First-principles data

formula  symmetry  system  theory  remark  result  observed
TiO  P-6m2  (11-20) surface, 7.0 Å film  PBEsol+U  -  E_vac − EF 4.00 eV  TiO (phase not stated): work function = 4.7 eV (photoemission spectroscopy)
corundum-type Co2O3  -  -  DFT-PBE  -  effective mass of electrons 3.44 m_0  -
HfGeO4  I41/a  neutral Hf vacancy, 24-atom cell  DFT-PBE  -  average outward breathing displacement of the defect's nearest neighbours 0.317 Å; displacement d_max of the most displaced host atom 0.771 Å  -
NbTaNa2O6  R3  -  DFT-PBEsol  -  computed band gap 2.60 eV  -
GaCu3(0001) surface  P63/mmc  thickness t = 6.4 Å  PW91  -  surface formation energy 1.35 J m-2  -
In2AlSbAs2  P3m1  (11-20) surface, 4.4 Å film  DFT-HSE06  -  computed band gap 2.17 eV  -
MnMgGe  -  (001) thin film, about 13 Å thick, with cadmium in place of the outermost magnesium  DFT-PBE  doubtful  density of electronic states g(E) within roughly 0.2 eV on either side of the Fermi level 0.550 states/eV per atom; spin polarization near EF -27.38 %  -
In4P2AsSb  Pmm2  -  r²SCAN+D3(BJ)-ATM  -  Hill shear modulus 29.31 GPa; Young's modulus (Voigt–Reuss–Hill average) 75.65 GPa; polycrystalline Poisson's ratio ν (Hill average) 0.290; empirical Vickers hardness estimate 4.426 GPa; vL (polycrystal) 4.339 km/s; isotropic aggregate VS 2.358 km/s  -
Ga3In3As4Sb2  P1  neutral Ga_As (site 4 of 4), periodic cell with 24 atoms  DFT-PBE  -  computed energy gap between occupied and unoccupied states 0.000 eV  -
Al2Ga2SbAs3(11-20) surface  R3m  thickness t = 10.4 Å  DFT-r2SCAN  doubtful: it includes the strain energy of another functional's geometry  surface formation energy 0.68 J m-2  -
AlInMgO4(11-20) surface  R3m  thickness t = 8.3 Å  DFT-r2SCAN  -  E_vac − E_VBM 5.92 eV  -
corundum-type Ga2O3(0001) surface  -  thickness t = 13.4 Å  DFT-PBEsol  -  electron affinity χ 4.12 eV  Ga2O3 (C2/m): electron affinity = 4 eV (approximate)